DFT results

Formula, Case, Method, Remark, Result
C interstitial at the 53° asymmetric GB (12 -10 -2 3)/(-4 -6 10 13) in hcp Ru, "site ranked 50 of 123 from the most stable by a learned potential, 0.77 solute atoms per nm²", LAK + Landauer transport, the same calculation in r2SCAN missed its lab check on pure metals' clean boundaries, specific resistance added to the clean boundary's 0.019 fΩ m²; specific resistance 0.814 fΩ m²; mean electron reflection probability (incident from the (12 -10 -2 3) grain) 52.8 %; mean electron reflection probability (incident from the (-4 -6 10 13) grain) 59.9 %; Landauer conductance per area 0.6926 ×10¹⁵ S/m²
fluorite CoSi2 Σ11 (113)[1-10] STGB containing Ag substituted for Si, 1.07 solute atoms per nm², r²SCAN + Landauer transport, this method missed its lab check on pure metals' clean boundaries; may not be converged, specific resistance added to the clean boundary's 0.12 fΩ m²; specific resistance 2.11 fΩ m²; mean electron reflection probability 62.8 %; Landauer conductance per area 0.2982 ×10¹⁵ S/m²
S on the Al site at the Σ3 (112)[1-10] symmetric tilt grain boundary of CsCl-type RuAl, 2.29 solute atoms per nm², r²SCAN + Landauer transport, this method missed its lab check on pure metals' clean boundaries; may not be converged, specific resistance added to the clean boundary's 0.152 fΩ m²; specific resistance 0.807 fΩ m²; mean electron reflection probability 52.5 %; Landauer conductance per area 0.6501 ×10¹⁵ S/m²
Zn at the Σ5 (310)[001] symmetric tilt grain boundary in fcc Cu, "substituting for Cu, 1.24 solute atoms per nm²", PBEsol + Landauer transport, the same calculation in r2SCAN missed its lab check on pure metals' clean boundaries; may not be converged, specific resistance added to the clean boundary's -0.016 fΩ m²; specific resistance 0.135 fΩ m²; mean electron reflection probability 13.4 %; Landauer conductance per area 0.9938 ×10¹⁵ S/m²
Cl at the Σ3 CSL twist boundary on the (110) plane of bcc Mo, "substituting for Mo, 2.37 solute atoms per nm²", PBEsol + Landauer transport, the same calculation in r2SCAN missed its lab check on pure metals' clean boundaries; the solute changed the boundary's structure; may not be converged, specific resistance added to the clean boundary's 0.315 fΩ m²; specific resistance 1.06 fΩ m²; mean electron reflection probability 55.8 %; Landauer conductance per area 0.5286 ×10¹⁵ S/m²
Ag substituting for Al at the Σ5 (210)[001] symmetric tilt grain boundary in L12 Al3Sc, 0.89 solute atoms per nm², LAK + Landauer transport, the same calculation in r2SCAN missed its lab check on pure metals' clean boundaries; may not be converged, specific resistance added to the clean boundary's 0.33 fΩ m²; specific resistance 1.90 fΩ m²; mean electron reflection probability 52.1 %; Landauer conductance per area 0.2751 ×10¹⁵ S/m²
interstitially N-doped Σ5 (210)[001] symmetric tilt GB in CsCl-type NiAl, 1.36 solute atoms per nm², LAK + Landauer transport, the same calculation in r2SCAN missed its lab check on pure metals' clean boundaries; may not be converged, specific resistance added to the clean boundary's 0.117 fΩ m²; specific resistance 0.969 fΩ m²; mean electron reflection probability 49.5 %; Landauer conductance per area 0.5115 ×10¹⁵ S/m²
sulfur at the Σ3 (111) coherent twin boundary with a [1-10] tilt axis in fcc iridium, "substituting for Ir, 1.3 solute atoms per nm²", LAK + Landauer transport, the same calculation in r2SCAN missed its lab check on pure metals' clean boundaries; may not be converged, specific resistance added to the clean boundary's 0.121 fΩ m²; specific resistance 0.221 fΩ m²; mean electron reflection probability 29.1 %; Landauer conductance per area 1.318 ×10¹⁵ S/m²